Calculated properties

Mg2Au4AgAl in R-3m, #166 was studied in EAM (force field) (remark: without LO-TO splitting), where its top zone-centre optical mode equals 291 cm-1.
Within r²SCAN+rVV10, S_Cl (next to 3 K, 1 Rb and 2 Tl) in RbK2TlCl4 in P2/m, #10 (1/16 substitution) is found to have a M_tot per cell of 1 Bohr magnetons and a maximum atom-resolved spin moment of 0.564 Bohr magnetons.
Ge_As (site 3 of 4) in In6GaAs7 in P1, #1 (1/14 substitution) was studied in DFT-HSE06, where its computed largest eigenvalue gap in the neighborhood of the Fermi level equals 0.265 eV and its computed E_LUMO − E_HOMO equals 0.000 eV.
Zr2TaSe5Te in P1, #1 was studied in r²SCAN+D3(BJ), where its density of states within about 0.4 eV of the Fermi energy equals 0.340 states/eV per atom.
Y3Au3Ag3In2Ga in Imm2, #44 was studied in SevenNet-l3i5 (machine-learned potential), where its atomic volume equals 21.0 Å³/atom.
A (001)-oriented surface of Ba2Ca3Ag2 in C2/m, #12 (thickness t = 8.8 Å) was studied in DFT-PBEsol, where its workfunction equals 2.73 eV.
Within DFT-PBEsol, a (11-20)-oriented surface of Ni3AuInBi in P3m1, #156 (thickness t = 8.8 Å) is found to have a workfunction of 4.47 eV.
Within HSE06+SOC, Re substituting for Mg (site 1 of 2) in Mg2SiO4 in P-3m1 (1 in 8) (remark: doubtful) is found to have a M_tot per cell of 0.309 Bohr magnetons, a maximum atom-resolved spin moment of 0.327 Bohr magnetons and a largest single-atom μ_orb (magnitude) of 0.308 Bohr magnetons.
The (010) surface of HgSn3SbP in P21/m (4.0 Å film) was studied in GAM, where its EA equals 4.06 eV.
Within DFT-PBEsol, CaNi2O5 in Pmmn, #59 is found to have a density of states within about 0.4 eV of the Fermi energy of 0.535 states/eV per atom, a spin polarization P close to the Fermi level of -18.24 % and a maximum atom-resolved spin moment of 0.494 Bohr magnetons.
Within DFT-PBEsol, In substituting for Zn in RbLiZnO2 in C2/m (1 in 6) is found to have a substitution energy E_sub of 1.41 eV.
A (010)-oriented surface of La3AuAg3 in Imm2, #44 (thickness t = 9.4 Å) was studied in DFT-PBEsol, where its workfunction equals 3.34 eV.
A (110)-oriented surface of LaScGa2 in Fm-3m, #225 (thickness t = 5.0 Å) was studied in PET-OMat-S (machine-learned potential), where its surface energy γ equals 0.79 J m-2.
A (110)-oriented surface of V2WFe in Fm-3m, #225 (thickness t = 4.2 Å) was studied in PBEsol+DMFT, where its max. long-lived d moment (PM state) equals 0.444 Bohr magnetons, its largest instantaneous d-electron local moment equals 1.889 Bohr magnetons and its quasiparticle mass renormalisation equals 1.311.
Within DFT-r2SCAN, the (100) surface of La4Cu2O in I4/mmm (4.9 Å film) is found to have a density of states within about 0.2 eV of the Fermi energy of 1.170 states/eV per atom.
Within DFT-HSE06, a (100)-oriented surface of YNbSi in P4/nmm, #129 (thickness t = 13.9 Å) is found to have a density of states within about 0.2 eV of the Fermi energy of 0.751 states/eV per atom.
Within DFT-r2SCAN, Ca2PdAu3In2 in P3m1, #156 is found to have a density of states within about 0.4 eV of the Fermi energy of 0.416 states/eV per atom.
Within WC, V2CoPd in P4/mmm, #123 is found to have a density of states within about 0.2 eV of the Fermi energy of 1.148 states/eV per atom and a ⟨vF⟩ of 3.099 10⁵ m/s.
Ge_Ni (6-fold site) in GdNi7O12 in Im-3, #204 (1/14 substitution) was studied in BEEF-vdW, where its density of states within about 0.4 eV of the Fermi energy equals 0.570 states/eV per atom, its spin polarization P close to the Fermi level equals -17.96 %, its M_tot per cell equals 20.63 Bohr magnetons and its maximum atom-resolved spin moment equals 6.748 Bohr magnetons.
Within DFT-r2SCAN, a (100)-oriented surface of Ni2AuIn2 in P4/mbm, #127 (thickness t = 13.7 Å) is found to have an avg. NN distance rNN of 2.572 Å, a film thickness measured between the outermost atomic centers of 12.45 Å and a shortest interatomic contact of 2.424 Å.
Within DFT-PBEsol, a 2D sheet of TiV2Se6 is found to have a density of states within about 0.4 eV of the Fermi energy of 0.512 states/eV per atom, a spin polarization P close to the Fermi level of 15.30 % and a maximum atom-resolved spin moment of 0.704 Bohr magnetons.
Within DFT-PBEsol, MoFeRh14 in P4/mmm, #123 is found to have a density of states within about 0.4 eV of the Fermi energy of 1.197 states/eV per atom, a spin polarization P close to the Fermi level of 3.39 % and a maximum atom-resolved spin moment of 2.917 Bohr magnetons.
P substituting for O in Ca3SiO in Imma (1 in 6) was studied in DFT-r2SCAN, where its lattice parameter a equals 6.785 Å, its cell length b equals 9.618 Å, its unit cell dimension c equals 6.808 Å, its ⟨d⟩ from the doped site to its 6 NNs equals 2.598 Å and its relative change in mean atomic volume equals 7.121 %.
A (010)-oriented surface of CsRbAuP in Ama2, #40 (thickness t = 19.0 Å) was studied in HISS, where its ionization energy equals 1.92 eV.